Relaxed structures from a DFT study of randomly placed In atoms on Rh sites in Rh (Fm-3m); 12.0 per 100 lattice sites

They can include metastable forms, forms that only their symmetry keeps from distorting, and reference structures, such as a clean host or a free molecule. Many lattices were held, and may come from another functional. Learned potentials proposed many of the starting structures, and made any amorphous part.

A periodic cell (25 In and 183 Rh atoms), relaxed in PBEsol with the lattice free:
208
Lattice="3.8397 -9.6131 9.5989 3.8326 -7.6887 -11.514 13.4273 5.7672 0.004" pbc="T T T"
Rh 5.698 -7.659 -9.641
Rh 11.488 -5.852 -9.572
In 7.726 -5.827 -9.575
Rh 17.211 -3.857 -9.626
Rh 9.541 -3.803 -9.609
Rh 13.448 -3.858 -9.527
Rh 15.297 -1.939 -9.535
In 5.738 -9.648 -7.823
Rh 9.585 -9.621 -7.658
Rh 3.752 -7.676 -7.709
Rh 11.513 -7.695 -7.667
Rh 17.189 -5.82 -7.694
Rh 15.34 -3.863 -7.655
Rh 15.322 -0.002 -7.722
Rh 7.742 -7.747 -7.642
Rh 5.737 -5.783 -7.649
Rh 9.626 -5.82 -7.619
Rh 13.468 -5.814 -7.639
In 11.51 -3.901 -7.621
Rh 7.708 -3.824 -7.603
Rh 13.492 -1.901 -7.633
Rh 11.519 -9.593 -5.786
In 5.734 -7.757 -5.768
Rh 9.606 -7.727 -5.753
Rh 13.412 -7.69 -5.751
Rh 3.793 -5.779 -5.774
Rh 7.728 -5.756 -5.812
Rh 17.147 -3.865 -5.767
Rh 5.713 -3.811 -5.828
Rh 13.421 -0.043 -5.768
In 5.759 -11.586 -5.715
Rh 9.594 -11.54 -5.748
Rh 7.778 -9.661 -5.74
Rh 17.205 -7.712 -5.742
Rh 11.519 -5.849 -5.697
Rh 15.339 -5.806 -5.746
Rh 13.499 -3.874 -5.727
Rh 9.592 -3.839 -5.714
Rh 7.615 -1.941 -5.729
Rh 11.576 -1.926 -5.727
Rh 15.358 -1.893 -5.744
Rh 11.507 -11.501 -3.869
Rh 9.656 -9.606 -3.877
Rh 13.402 -9.605 -3.851
Rh 7.758 -7.693 -3.875
Rh 15.312 -7.708 -3.89
Rh 9.587 -5.833 -3.893
Rh 13.397 -5.779 -3.872
Rh 11.568 -3.858 -3.907
Rh 7.659 -3.833 -3.895
Rh 9.619 -1.965 -3.862
Rh 5.683 -1.888 -3.935
Rh 13.437 -1.941 -3.857
Rh 7.639 0.022 -3.925
Rh 11.648 -0.001 -3.852
Rh 9.616 -13.433 -3.809
Rh 7.739 -11.559 -3.833
Rh 15.299 -11.431 -3.813
Rh 5.713 -9.627 -3.79
Rh 17.222 -9.544 -3.833
Rh 3.765 -7.73 -3.795
Rh 11.521 -7.704 -3.816
Rh 19.18 -7.694 -3.818
In 5.747 -5.758 -3.849
Rh 17.238 -5.779 -3.838
Rh 3.795 -3.816 -3.826
Rh 15.332 -3.833 -3.837
Rh 15.342 -0.036 -3.8
Rh 13.447 1.94 -3.798
Rh 9.545 -15.361 -1.95
In 15.35 -13.513 -1.969
Rh 11.525 -13.442 -1.967
Rh 9.663 -11.5 -1.961
Rh 17.22 -11.486 -1.972
Rh 15.338 -9.517 -1.969
In 9.663 -3.97 -1.97
In 7.575 -1.845 -1.986
In 9.691 0.097 -1.998
Rh 7.674 -13.375 -1.944
Rh 5.703 -11.566 -1.919
Rh 13.342 -11.474 -1.948
In 7.689 -9.601 -1.913
Rh 11.472 -9.588 -1.921
In 19.201 -9.611 -1.892
Rh 5.743 -7.691 -1.898
Rh 13.407 -7.742 -1.92
Rh 17.25 -7.679 -1.903
Rh 9.65 -7.646 -1.901
Rh 7.693 -5.872 -1.874
Rh 3.734 -5.77 -1.921
Rh 11.596 -5.825 -1.917
In 15.322 -5.774 -1.894
Rh 1.932 -3.871 -1.92
Rh 13.376 -3.84 -1.913
Rh 17.286 -3.842 -1.942
Rh 15.274 -1.975 -1.921
Rh 3.783 -1.898 -1.911
Rh 11.588 -1.918 -1.916
Rh 5.641 -0.012 -1.875
Rh 13.45 -0.004 -1.904
Rh 11.594 1.938 -1.949
Rh 13.484 3.823 -1.906
In 5.67 -3.864 -1.819
Rh 7.684 -15.425 0.044
In 9.56 -13.384 0.02
Rh 7.627 -11.509 0.033
Rh 11.566 -11.478 0
In 15.344 -11.396 0
Rh 9.61 -9.619 0.037
Rh 13.376 -9.547 0.028
Rh 17.294 -9.535 0.044
In 3.809 -7.689 0.018
Rh 11.502 -7.676 0.017
Rh 15.32 -7.742 0.04
Rh 19.208 -7.62 0.043
Rh 13.39 -5.79 0.042
Rh 17.288 -5.753 0.042
Rh 1.918 -1.938 0.022
Rh 13.417 -1.934 0.008
Rh 3.823 -0.06 -0.01
Rh 0.08 -0.007 -0.016
Rh 7.642 0.012 0.041
Rh 15.289 -0.005 0.001
Rh 5.74 1.882 -0.047
Rh 13.469 1.899 0.014
In 11.482 3.851 0.003
Rh 5.724 -9.629 0.053
Rh 7.669 -7.661 0.059
Rh 5.796 -5.805 0.06
Rh 9.61 -5.808 0.073
Rh 3.758 -3.878 0.066
Rh 7.692 -3.864 0.065
Rh 11.588 -3.885 0.053
Rh 15.287 -3.844 0.062
Rh 5.735 -1.916 0.076
Rh 11.602 0.025 0.052
Rh 9.613 1.839 0.069
In 9.668 -1.918 0.169
Rh 7.65 -13.458 1.929
Rh 5.77 -11.468 1.91
Rh 9.588 -11.482 1.935
Rh 13.352 -11.534 1.932
Rh 7.692 -9.604 1.905
Rh 11.482 -9.593 1.888
Rh 9.587 -7.697 1.939
Rh 13.437 -7.659 1.889
Rh 17.243 -7.669 1.87
Rh 7.664 -5.767 1.934
Rh 11.488 -5.767 1.947
Rh 15.362 -5.767 1.89
Rh 3.838 -5.728 1.946
Rh 1.9 -3.913 1.892
Rh 5.764 -3.851 1.905
Rh 13.418 -3.855 1.943
Rh 3.879 -1.928 1.886
Rh 5.796 -0.055 1.937
Rh 13.444 0.008 1.931
Rh 15.391 -9.567 1.974
Rh 5.779 -7.703 1.953
Rh 9.597 -3.887 1.977
Rh 17.252 -3.87 1.959
Rh 7.634 -1.945 1.982
Rh 11.595 -1.917 1.995
Rh 15.304 -1.908 1.961
Rh 9.603 0.046 1.992
Rh 11.513 1.871 1.957
Rh 15.353 -3.825 3.734
Rh 7.672 -11.493 3.813
Rh 5.783 -9.618 3.79
Rh 9.585 -9.608 3.783
In 13.451 -9.612 3.843
Rh 7.628 -7.679 3.798
Rh 11.486 -7.665 3.762
In 19.167 -7.684 3.838
Rh 3.851 -7.626 3.789
Rh 15.42 -7.638 3.845
Rh 5.785 -5.776 3.831
Rh 9.562 -5.76 3.804
Rh 13.47 -5.769 3.769
Rh 17.24 -5.755 3.813
Rh 3.925 -3.878 3.812
Rh 7.67 -3.861 3.823
Rh 11.493 -3.816 3.792
Rh 9.58 -1.93 3.828
Rh 13.442 -1.874 3.846
Rh 15.348 -0.014 3.803
Rh 11.503 -0.044 3.858
Rh 5.821 -7.655 5.749
Rh 13.474 -7.632 5.709
Rh 3.921 -5.797 5.744
Rh 9.544 -3.806 5.742
In 17.264 -3.805 5.734
Rh 11.446 -1.908 5.733
Rh 5.769 -11.52 5.8
Rh 7.59 -9.66 5.759
In 9.474 -7.747 5.76
In 11.498 -5.753 5.772
Rh 15.382 -5.846 5.755
Rh 7.638 -5.694 5.75
In 13.525 -3.767 5.763
Rh 15.378 -1.77 5.761
Rh 13.478 -5.808 7.649
Rh 5.771 -9.597 7.717
Rh 11.471 -7.77 7.671
Rh 7.607 -7.681 7.744
Rh 3.89 -7.629 7.664
Rh 9.503 -5.728 7.683
Rh 15.394 -3.821 7.68

A periodic cell (25 In and 183 Rh atoms), relaxed in PBEsol with the lattice free:
208
Lattice="3.8367 -7.6818 -11.5075 -11.5283 3.8372 -7.6751 7.6815 11.5168 -3.8291" pbc="T T T"
Rh -1.938 3.845 -21.103
Rh 0.014 5.71 -21.092
Rh -2.016 1.908 -19.262
Rh -5.747 -1.83 -19.195
Rh -3.841 0.001 -19.179
Rh -3.832 3.837 -19.203
Rh -0.033 3.889 -19.216
Rh 1.875 5.756 -19.217
Rh 5.715 5.765 -19.184
Rh -1.921 5.705 -19.143
Rh 0.027 7.679 -19.146
In -0.148 1.912 -17.376
Rh -3.9 -1.879 -17.256
Rh -2.001 -0.055 -17.269
Rh -5.752 0.011 -17.257
Rh 3.902 1.961 -17.279
Rh 1.877 3.779 -17.281
Rh -2.01 3.874 -17.273
In 3.811 5.744 -17.267
Rh 0.009 5.77 -17.295
Rh -1.914 7.66 -17.291
Rh -0.001 9.599 -17.253
Rh -5.782 -3.836 -17.173
Rh -7.653 -1.874 -17.236
Rh -3.82 1.911 -17.239
Rh 5.779 3.858 -17.246
Rh -3.862 5.772 -17.242
Rh 1.887 7.703 -17.245
Rh -3.86 -3.8 -15.376
Rh 1.909 -1.954 -15.376
Rh -1.998 -1.914 -15.386
Rh -7.66 0.009 -15.362
Rh -0.036 0.012 -15.371
Rh 5.777 1.915 -15.355
Rh 7.655 3.841 -15.374
Rh 1.915 5.768 -15.361
Rh -0.027 7.637 -15.379
Rh -1.864 9.524 -15.351
Rh 1.895 9.616 -15.387
Rh -0.035 -3.834 -15.325
Rh -5.775 -1.91 -15.344
Rh -3.867 -0.029 -15.337
Rh 3.959 0.009 -15.335
Rh -5.717 1.875 -15.345
Rh -2.035 1.896 -15.335
Rh -3.857 3.846 -15.341
Rh 3.899 3.846 -15.297
In -0.104 3.949 -15.268
Rh -5.702 5.785 -15.316
Rh -2.003 5.831 -15.34
Rh 5.795 5.776 -15.294
Rh -3.837 7.71 -15.321
Rh 3.852 7.736 -15.345
In 2.022 1.916 -15.215
Rh 5.81 3.785 -13.453
Rh 3.847 5.728 -13.486
Rh -3.869 5.792 -13.458
Rh 7.666 5.795 -13.452
Rh 5.72 7.727 -13.485
Rh -0.043 -5.744 -13.419
Rh 1.889 -3.921 -13.435
Rh -1.947 -3.831 -13.439
Rh -3.859 -1.941 -13.449
In -0.02 -1.92 -13.431
In 3.852 -1.947 -13.419
Rh 1.937 -0.05 -13.421
Rh -9.471 -0.002 -13.446
Rh -5.772 -0.014 -13.448
Rh -2.004 0.014 -13.438
Rh 5.801 0 -13.368
Rh -7.662 1.882 -13.414
Rh -3.894 1.913 -13.434
Rh -0.111 1.873 -13.43
Rh 4.017 1.889 -13.4
Rh 7.638 1.889 -13.409
Rh -5.724 3.84 -13.4
Rh -2.035 3.834 -13.383
In 9.555 3.847 -13.37
Rh 1.953 3.943 -13.417
Rh -5.748 7.709 -13.41
Rh -1.928 7.692 -13.427
In 1.901 7.679 -13.394
Rh -3.813 9.537 -13.391
Rh -0.06 9.625 -13.44
Rh -1.893 11.511 -13.386
Rh -0.084 5.803 -13.339
Rh -3.873 -0.048 -11.569
Rh -5.791 1.881 -11.557
Rh -1.978 1.909 -11.6
In 1.975 1.915 -11.591
Rh -0.055 3.828 -11.611
Rh -2.01 5.772 -11.573
Rh 1.894 -5.687 -11.516
Rh 3.845 -3.878 -11.495
Rh -0.02 -3.85 -11.46
Rh -1.99 -1.92 -11.504
Rh -7.693 -0.031 -11.503
Rh -0.047 -0.033 -11.53
Rh 5.794 1.922 -11.456
Rh -9.538 1.957 -11.525
Rh -7.614 3.811 -11.539
Rh 3.858 3.829 -11.514
Rh 7.692 3.784 -11.454
Rh -3.882 3.875 -11.542
Rh 1.963 5.684 -11.508
In 5.718 5.705 -11.499
Rh -5.773 5.765 -11.53
Rh -3.855 7.672 -11.49
Rh -0.114 7.749 -11.513
Rh 3.905 7.738 -11.518
In 7.733 7.738 -11.486
Rh -1.957 9.613 -11.499
Rh 1.876 9.696 -11.526
Rh -3.824 11.508 -11.456
Rh -0.004 11.501 -11.496
Rh -1.909 13.324 -11.486
Rh 1.937 -1.935 -11.42
Rh 5.835 -1.93 -11.448
Rh 3.915 -0.012 -11.446
Rh 9.638 5.763 -11.447
Rh -5.745 9.565 -11.428
Rh -9.559 3.79 -9.655
In -0.073 5.746 -9.672
Rh 1.975 -3.847 -9.617
Rh 3.883 -1.964 -9.625
Rh -3.859 -1.893 -9.593
Rh 0.001 -1.871 -9.639
Rh -1.958 -0.104 -9.606
Rh 1.923 -0.059 -9.622
Rh -5.826 -0.049 -9.627
Rh 5.84 -0.005 -9.615
Rh -7.67 1.878 -9.643
In -3.868 1.889 -9.596
In -0.083 1.865 -9.607
Rh 3.89 1.929 -9.565
Rh 1.978 3.831 -9.552
Rh -5.773 3.875 -9.64
Rh -2.028 3.862 -9.63
Rh 7.721 5.66 -9.584
Rh -7.633 5.793 -9.584
Rh -3.869 5.761 -9.624
Rh -5.764 7.659 -9.591
Rh -1.987 7.734 -9.57
In 1.987 7.735 -9.611
Rh 5.696 7.667 -9.555
Rh -3.856 9.618 -9.561
Rh -0.055 9.611 -9.607
Rh 3.827 9.676 -9.608
Rh -1.917 11.514 -9.574
Rh 1.865 11.483 -9.57
Rh 5.759 3.781 -9.524
Rh 3.834 5.704 -9.524
Rh -0.018 13.404 -9.528
Rh -3.883 7.657 -7.75
Rh -1.951 -1.889 -7.654
Rh 1.977 -1.921 -7.683
Rh -3.859 -0.084 -7.688
In 3.884 -0.009 -7.672
Rh -5.83 1.85 -7.682
Rh -1.931 1.904 -7.659
In -11.44 3.837 -7.738
In -7.709 3.825 -7.667
Rh 3.835 3.792 -7.66
Rh -3.883 3.91 -7.69
Rh -2.015 5.719 -7.717
Rh 5.751 5.695 -7.683
Rh -5.743 5.795 -7.666
In 7.798 7.615 -7.743
Rh 0.062 7.681 -7.681
Rh -1.909 9.604 -7.715
In 5.699 9.701 -7.693
Rh -0.013 11.454 -7.687
Rh 0.026 -0.031 -7.649
Rh 1.969 1.916 -7.619
Rh 1.98 5.752 -7.603
Rh 3.843 7.674 -7.621
Rh 1.943 9.652 -7.628
Rh 3.771 11.57 -7.628
In 0 3.843 -7.54
Rh 0.047 -1.859 -5.765
Rh -1.884 0.022 -5.813
Rh 1.91 -0.042 -5.752
In -3.865 1.93 -5.773
In -1.856 7.576 -5.825
Rh 1.951 7.673 -5.77
Rh 7.72 9.555 -5.767
Rh -0.034 1.844 -5.743
Rh 3.918 1.962 -5.734
Rh 1.997 3.835 -5.702
Rh -5.804 3.87 -5.728
Rh -1.955 3.901 -5.703
Rh -3.928 5.727 -5.746
Rh 3.84 5.689 -5.728
Rh 0.093 5.757 -5.683
Rh 3.778 9.626 -5.692
Rh 5.71 11.569 -5.713
In 5.715 7.617 -5.634
Rh -0.031 3.832 -3.892
Rh -0.004 -0.007 -3.796
Rh -1.893 1.904 -3.81
In 1.945 1.914 -3.831
Rh 3.912 3.885 -3.801
Rh 1.993 5.735 -3.849
Rh 3.776 7.671 -3.773
Rh 5.739 9.599 -3.804
Rh -0.011 1.977 -1.914
Rh 1.979 3.844 -1.879
Rh 3.828 5.757 -1.931

A periodic cell (25 In and 183 Rh atoms), relaxed in PBEsol with the lattice free:
208
Lattice="0.0155 7.6752 11.5126 -0.0104 -11.5245 7.6827 15.3547 0.0192 0.0079" pbc="T T T"
Rh 3.904 -0.014 0.058
Rh 3.886 -1.911 1.9
In 7.646 -1.848 1.933
In 11.54 -1.83 1.916
Rh 15.335 -1.801 1.868
Rh 1.901 -0.004 1.908
Rh 5.783 0.065 1.93
Rh 9.604 0.1 1.92
Rh 13.448 0.078 1.939
In 0.061 -3.763 3.664
Rh 5.808 -5.712 3.841
Rh 3.833 -3.841 3.807
Rh 2.027 -1.884 3.783
Rh 0.012 0.008 3.81
Rh 3.88 -0.001 3.817
Rh 13.41 1.926 3.847
Rh 9.593 -5.814 3.909
Rh 7.655 -3.848 3.928
Rh 11.507 -3.804 3.881
Rh 5.713 -1.906 3.879
Rh 9.591 -1.884 3.927
Rh 13.416 -1.868 3.862
Rh 7.685 0.075 3.86
Rh 11.504 0.075 3.902
Rh 1.941 1.889 3.902
Rh 5.785 1.88 3.877
Rh 9.608 1.934 3.86
Rh 7.66 -5.816 5.736
Rh 5.688 -3.82 5.704
Rh 9.629 -3.837 5.695
Rh 11.53 -1.919 5.721
Rh 7.686 -1.843 5.696
Rh 1.983 -0.016 5.705
Rh 9.564 0.035 5.732
Rh 13.43 0.079 5.732
Rh 3.901 1.905 5.687
Rh 15.293 1.915 5.714
Rh 1.89 3.803 5.732
Rh 1.919 -7.747 5.788
Rh 5.812 -7.674 5.813
Rh 9.591 -7.697 5.778
Rh 13.344 -7.731 5.758
Rh 11.487 -5.78 5.819
In 0.084 -5.728 5.797
Rh 3.831 -5.725 5.782
Rh 2.03 -3.793 5.757
Rh 13.398 -3.817 5.763
In 0.002 -1.875 5.816
Rh 3.848 -1.876 5.783
Rh 5.774 0.01 5.763
Rh 7.696 1.924 5.787
Rh 11.492 1.986 5.756
Rh 9.61 3.844 5.789
Rh 13.436 3.847 5.774
Rh 5.762 -9.646 7.639
Rh 3.826 -7.689 7.556
Rh 7.71 -7.698 7.643
Rh 5.725 -5.755 7.634
Rh 9.608 -5.79 7.61
Rh 13.4 -5.739 7.642
In 7.668 -3.784 7.586
Rh 11.471 -3.778 7.643
Rh 5.774 -1.853 7.607
Rh 3.901 0.037 7.646
In 1.912 1.851 7.629
Rh 13.442 1.993 7.642
Rh 15.318 -11.464 7.709
Rh 1.957 -9.657 7.694
Rh 9.587 -9.596 7.675
Rh 13.349 -9.649 7.699
In 15.276 -7.771 7.71
Rh 11.52 -7.717 7.664
Rh 2.002 -5.691 7.718
Rh 3.901 -3.834 7.662
Rh 13.41 -1.962 7.724
Rh 1.959 -1.875 7.659
Rh 9.58 -1.888 7.68
Rh 7.693 0.001 7.681
In 11.504 0.028 7.669
Rh 15.288 0.019 7.732
Rh 5.813 1.893 7.678
Rh 9.56 1.985 7.681
Rh 7.647 3.84 7.674
In 3.925 3.894 7.68
Rh 11.512 3.852 7.677
Rh 15.36 3.897 7.668
Rh 0.017 -3.854 7.756
Rh -0.002 -9.666 9.647
Rh 3.831 -9.72 9.61
Rh 7.687 -9.624 9.608
Rh 11.522 -9.586 9.625
Rh 9.577 -7.789 9.611
In 2.029 -7.733 9.624
In 5.665 -7.745 9.598
In 11.494 -5.768 9.603
Rh 15.304 -5.746 9.598
Rh 3.891 -5.636 9.614
Rh 1.892 -3.844 9.561
Rh 5.781 -3.848 9.629
Rh 9.612 -3.797 9.586
Rh 13.457 -3.838 9.566
Rh 11.493 -1.975 9.569
Rh 0.058 -1.902 9.559
In 3.872 -1.909 9.616
Rh 7.619 -1.879 9.604
Rh 9.543 0.04 9.588
Rh 13.388 -0.002 9.59
Rh 5.819 0.055 9.593
Rh 3.877 1.894 9.644
Rh 7.689 1.943 9.585
Rh 11.518 1.968 9.612
Rh 5.818 3.84 9.632
Rh 1.948 3.922 9.626
Rh 9.59 3.85 9.604
Rh 13.382 3.893 9.6
Rh 11.509 5.743 9.627
Rh 15.333 5.727 9.595
Rh 3.916 5.787 9.631
Rh 7.684 5.764 9.608
Rh 13.415 -7.728 9.675
In 7.747 -5.776 9.666
Rh 1.92 -0.026 9.659
In 15.297 1.971 9.694
Rh 9.571 1.878 11.444
Rh 9.602 5.779 11.434
Rh 15.265 -7.694 11.539
Rh 15.342 -3.829 11.538
Rh 1.876 -1.998 11.528
In 9.588 -1.901 11.541
In 13.404 -1.938 11.505
Rh 3.906 0.045 11.537
Rh 7.633 0.05 11.527
Rh 15.337 -0.03 11.509
Rh 11.497 0.088 11.473
Rh 5.769 1.949 11.528
Rh 2.007 1.987 11.485
Rh 7.686 3.821 11.467
Rh 11.512 3.829 11.467
Rh 3.896 3.863 11.46
Rh 5.756 5.771 11.488
Rh 13.477 5.802 11.472
Rh 3.875 -7.696 11.646
Rh 7.717 -7.713 11.6
Rh 11.483 -7.709 11.555
Rh 5.727 -5.761 11.593
Rh 9.594 -5.764 11.638
Rh 13.473 -5.768 11.56
In 1.925 -5.693 11.604
Rh 11.504 -3.901 11.606
Rh 3.911 -3.817 11.588
Rh 7.643 -3.832 11.575
Rh 5.826 -1.902 11.566
Rh 13.385 1.919 11.572
Rh 15.353 3.925 11.583
Rh 1.949 5.747 11.558
Rh 15.355 1.948 13.323
Rh 13.409 3.849 13.345
Rh 5.818 -7.689 13.412
Rh 11.52 -5.804 13.419
Rh 13.426 -3.893 13.435
Rh 3.889 -1.961 13.414
In 1.88 -0.008 13.377
Rh 5.78 -0.004 13.414
Rh 13.441 -0.036 13.405
Rh 7.611 1.885 13.432
Rh 11.483 1.873 13.378
Rh 3.905 1.986 13.409
Rh 2.03 3.841 13.363
Rh 5.776 3.832 13.435
Rh 7.664 -5.762 13.457
Rh 15.309 -5.755 13.492
Rh 3.905 -5.712 13.486
Rh 9.553 -3.887 13.463
Rh 1.937 -3.783 13.513
Rh 5.794 -3.832 13.468
Rh 15.315 -1.977 13.49
Rh 7.657 -1.902 13.496
Rh 11.489 -1.875 13.487
Rh 9.574 0.06 13.482
In 9.585 3.723 13.452
Rh 1.865 -5.786 15.303
Rh 15.271 -3.856 15.324
Rh 3.889 -3.838 15.337
Rh 13.467 -1.878 15.35
In 13.328 1.856 15.29
Rh 1.981 1.955 15.317
Rh 9.541 -5.809 15.377
Rh 13.423 -5.802 15.387
Rh 5.85 -5.705 15.384
Rh 7.722 -3.834 15.383
In 11.505 -3.844 15.371
Rh 5.809 -1.978 15.375
Rh 1.922 -1.948 15.365
Rh 9.521 -1.903 15.354
Rh 11.422 -0.08 15.36
In 3.913 -0.01 15.417
Rh 7.644 -0.007 15.361
Rh 15.358 -0.029 15.401
Rh 15.298 -1.935 17.226
In 1.917 -3.875 17.263
Rh 5.765 -3.86 17.272
Rh 9.565 -3.835 17.307
Rh 13.475 -3.837 17.321
Rh 3.913 -1.966 17.323
Rh 7.686 -1.922 17.265
Rh 11.493 -1.906 17.294
Rh 11.492 -3.808 19.136
Rh 7.684 -3.792 19.157
